DFT results

| crystal | case | functional | remark | log10 of the forward rate coefficient in s⁻¹ at 200 °C | log10 of the forward rate coefficient in s⁻¹ at 300 °C | log10 of the forward rate coefficient in s⁻¹ at 400 °C | log10(k_rev/s⁻¹) at 300 °C, per site at unit coverages |
|---|---|---|---|---|---|---|---|
| reaction Mo(PhEt)* → Mo(cyclo[C(CHCH3)CHCHCHCHCH])* + H* on Mo(110) | PhEt: ethylbenzene | harmonic transition-state theory on optB88-vdW//rev-vdW-DF2 | the same calculation in rev-vdW-DF2 missed its lab check on barriers | 8.1 | 8.9 | 9.4 | 4.8 |
| CH3C(CH2)CC(CH2)CH3* → CH3C(CH)CC(CH2)CH3* + H* on Ru(10-11) | - | harmonic transition-state theory on rev-vdW-DF2 | this method missed its lab check on barriers | 11.6 | 11.9 | 12.2 | 7.0 |